Calculated properties

MoTe2 (molybdenum ditelluride), Al-for-Mo substitution in a sheet, 11.1% Al / r2SCAN / workfunction: 4.90 eV
CaSc4Zn5 (110) surface in P4/mmm, 9.5 Å film / BEEF-vdW / workfunction: 3.78 eV
Mo2RuNi (100) surface in I4/mmm, 7.6 Å film / HISS / workfunction: 4.44 eV
Ta3Nb2Fe (010) surface in Cmmm, 13.5 Å film / HSE06 (remark: doubtful) / workfunction: 4.72 eV
Hf3VS2Se6 in Cm, sheet, 1 layer / LDA / workfunction: 5.79 eV
La2Ir2Ni (100) surface in Immm, 4.3 Å film / r2SCAN / workfunction: 2.64 eV
IrRh (110) surface in Pmmn, 6.6 Å film / PBEsol / workfunction: 5.35 eV
LaAg4Al2, (100)-cut slab, about 10 Å thick (on the ordered crystal's own axes), with Li for the outermost Ag / PBEsol / workfunction: 2.92 eV